Calculated properties

compound, case, theory, remark, ¹¹⁵In nuclear quadrupole coupling constant (C_Q) [MHz]
InGaZnO4 in the amorphous phase, "In atom (bonded to 5 O; 3.85 Å from the defect) at interstitial H (charge +1; as a hydroxyl; nearest metals Ga at 2.3 Å, In at 2.7 Å, In at 2.8 Å, Ga at 2.8 Å and In at 3.0 Å)", HSE06 on r2SCAN geometries, "such values missed their lab check, which had only other elements; a learned potential made the glass", 351